First-principles data

Crystal	Symmetry	Functional	Heat of formation [eV per atom]	lab value
Zr2Al5Ge	Cmmm	r²SCAN	-0.5	-
antifluorite Li2Te	-	r2SCAN+rVV10	-1.2	formation enthalpy -355.64 kJ/mol (298.15 K)
BaZnS2	Pnma	r2SCAN+rVV10	-1.7	-
Zr3Sn2B4	P-3m1	r²SCAN	-0.8	-
RbTlSr2TiNb2O10	Cc	r²SCAN	-2.9	-
BaCu2SnS4	I222	r²SCAN	-0.9	-
Mg3S3Cl4	Cm	r²SCAN	-1.5	-
Pd3CuAs8	R-3	r2SCAN+rVV10	-0.2	-
Na3LiMg2Zn2F12	I41/acd	r²SCAN	-3.1	-
Mg29Hf6BiN4	P3m1	r²SCAN	-0.4	-
VBO4	P21/c	r²SCAN	-2.5	-
ScZr3C3Br2	P2/m	GGA-PBEsol	-1.2	-
V4B11	P6/mmm	r²SCAN	-0.2	-
ordered Ba0.75Sr0.25Al2	Pmm2	r²SCAN	-0.3	-
tetragonal spinel NiCr2O4	-	r2SCAN+U	-2.0	NiCr2O4 (phase not stated): formation enthalpy -1392 kJ/mol (298 K)
Ca2Sc8Pt9	I4/mmm	r²SCAN	-1.2	-
TlAgCd2Se4	I-4	r²SCAN	-0.5	-
Tl6Mo2O9	Fm-3m	r²SCAN	-1.4	-
SnSe	Pnma	r2SCAN+rVV10	-0.5	SnSe (SOL-B): formation enthalpy -22.6 kcal/mol (298 K)
melilite-type Ba2MgGe2O7	-	r2SCAN+rVV10	-2.6	-
MgRu3Os3Al2Si7	P-1	r2SCAN+rVV10	-0.6	-
NaCr4Rh(CO)20(C2HNF2)3(CN)F2	P1	r2SCAN+rVV10	-0.7	-
Cu7O8	C2/m	r2SCAN+U+rVV10	-0.7	-
Ni26RuPt50Zn	P3	r²SCAN	-0.1	-